formula	system	functional	remark	result
SiH2I2* → SiHI2* + H* on Cl-precovered Ni/Si-terminated NiSi(111) (6.9 Cl/nm²)	1.16 nm² surface supercell	rev-vdW-DF2	this method missed its lab check on clean surfaces' barriers	apparent activation barrier, referenced to the gas-phase reactant 0.33 eV
amorphous InGaO_x (In/Ga = 1/5)	Ga atom (bonded to 4 O at 1.83 to 1.88 Å) (the higher in coupling of 2 such), non-defective cell, melt-quench realization 6	r2SCAN with semicore states	such values missed their lab check; a learned potential made the glass	nuclear quadrupole coupling constant C_Q of ⁷¹Ga 18.6 MHz